Computed values

r2SCAN+rVV10 gives the band of the bend of CH bonded to two C and Hf (the 6th highest in wavenumber of 6 such; 3 modes per cell) at the reacting site after the step O-H* + (O)2Hf(C5H5)(NMe2)* → (O)3Hf(C5H5)* + HNMe2 (earlier: HfCp(NMe2)3 binds at O-H and loses NMe2 as HNMe2, then the grafted group loses NMe2 as HNMe2 to another O-H) on amorphous SiO2 with a surface OH density of 4.1 nm⁻² (cell area 1.5 nm²) (remark: such values missed their lab check in r2SCAN+rVV10; one small patch, and a learned potential made the glass; the product may have lower forms) a position of the band's lowest-lying mode in the harmonic approximation of 825 1/cm and a highest harmonic normal-mode frequency within the band of 843 1/cm.